{"formula": "the reaction Ni(CH2CHCH2)2* → Ni(CH2CHCH2)(CH2CHCH)* + H* on Al/Ni-terminated NiAl(110) precovered with 22.4 Ni per nm²", "case": "0.94 nm² cell", "xc": "r2SCAN+rVV10//rev-vdW-DF2", "remark": "the same calculation in rev-vdW-DF2 missed its lab check on clean surfaces' barriers; the surface itself rearranges; may include the slab's own magnetism", "apparent activation barrier, referenced to the gas-phase reactant [eV]": -2.60}
{"formula": "TaH3(CH3O)2 + BH3 → TaH4(CH3O) + BH2OCH3 (gas-phase ligand exchange)", "xc": "collision-limit rate theory on PBE0-D3(BJ)//ωB97X-D3(BJ)", "remark": "not checked against measurements; no saddle was found, and the real rate may be far lower; the pair may be trapped as a complex", "upper bound on log10(k∞/cm³ molecule⁻¹ s⁻¹) at 100 °C": -15.5, "upper bound on log10(k∞/cm³ molecule⁻¹ s⁻¹) at 200 °C": -13.8, "upper bound on log10(k∞/cm³ molecule⁻¹ s⁻¹) at 300 °C": -12.8, "upper bound on log10(k∞/cm³ molecule⁻¹ s⁻¹) at 400 °C": -12.0}
{"formula": "W(CO)6 adsorbed on GaN(0001), with OH on three in four of the top Ga atoms and H2O on the rest", "case": "coverage 0.95 per nm², intact", "xc": "r2SCAN+rVV10", "remark": "the slab has an unscreened polarization field; the surface is metastable, as it has a lower form", "d_min(O_ads···H_surf), nonbonded [Å]": 2.44}
{"formula": "clean strained Si(001)-(2×1), ε∥ = +3.0%", "case": "neutral S atom on Si's site, 2.51 nm² cell", "xc": "HSE06-D3(BJ)//r2SCAN+rVV10", "remark": "r2SCAN+rVV10 missed its lab check; a bare dimer is flat rather than buckled in some state; its electronic state is in doubt; on this stretched face a flat dimer may be lower; the dopant has lost some of that site's bonds; the reference's carrier lies at the surface, so it depends on that one's depth", "segregation energy from layer 9 to the surface layer, negative if favorable [eV]": -2.90, "E(layer 3, under a dimer row) − E(layer 9) [eV]": -1.19, "energy change on moving the atom from the ninth to the fourth layer, between dimer rows [eV]": -0.16, "energy change on moving the atom from the ninth to the sixth layer [eV]": -0.13}